Crystal	Symmetry	Theory	Formation energy [eV per atom]
ytterbium zirconium sulfide YbZr₄S₈	R-3m	r2SCAN	-1.95